Computed values

bare Co(0001) slab, surface Co atom (bonded to 9 Co, and to O of the adsorbate; 0.1 Å above the adsorbate-free surface's top heavy atom; one of 2 alike) beside intact adsorbed EtCOOH, adsorption density 1.19 nm⁻² | r2SCAN ΔSCF on r2SCAN+rVV10 geometries (remark: its lab check passed, but had no case like this; about the mean of a spin-split line) | core-level Co 2p3/2 binding-energy shift (relative to the substrate's own line) -0.17 eV | initial-state part of the Co 2p3/2 shift (relative to the substrate's own line) -0.20 eV | final-state (screening) part of the Co 2p3/2 shift (relative to the substrate's own line) 0.03 eV